First-principles data

| crystal | case | method | remark | ⁷¹Ga NMR quadrupolar coupling parameter C_Q [MHz] |
|---|---|---|---|---|
| amorphous InGaZnO4 (cooled at 270 K/ps) | Ga atom (bonded to 5 O; 3.21 Å from the defect) at an O vacancy holding two H (charge +2; as one H on metal and a hydroxyl; the missing O was bonded to 1 In, 1 Ga and 2 Zn; nearest metals Ga at 1.8 Å, In at 2.1 Å, Zn at 2.4 Å, Zn at 2.5 Å and In at 3.5 Å) | HSE06 on r²SCAN geometries | such values missed their lab check; a learned potential made the glass | 22.7 |